First-principles data

Within r²SCAN+rVV10, cubic indium monoiodide (InI) (Fm-3m) is found to have a rigidity modulus of 6 GPa and a modulus of elasticity of 17 GPa.

orthorhombic TiVO3 (titanium vanadium oxide) (Pna21) was studied in r²SCAN+U, where its rigidity modulus equals 58 GPa and its modulus of elasticity equals 153 GPa.

Within r2SCAN, Cd2PCl (I-42d) is found to have a rigidity modulus of 9 GPa and a modulus of elasticity of 26 GPa.

rhombohedral Cu3ITe3Ti (R3m) was studied in r²SCAN+rVV10, where its rigidity modulus equals 21 GPa and its modulus of elasticity equals 51 GPa.

monoclinic Pt2MoO4 (platinum molybdenum oxide) (P2/c) was studied in r2SCAN, where its rigidity modulus equals 63 GPa and its modulus of elasticity equals 165 GPa.

Ca2NiN2 (I4/mmm) was studied in r2SCAN, where its rigidity modulus equals 54 GPa and its modulus of elasticity equals 135 GPa.

Within r2SCAN, SnAsTe3 (P21/m) is found to have a rigidity modulus of 10 GPa and a modulus of elasticity of 26 GPa.

rhombohedral Zr-Nb-W compound Zr7NbW (R3) was studied in r2SCAN, where its rigidity modulus equals 38 GPa and its modulus of elasticity equals 101 GPa.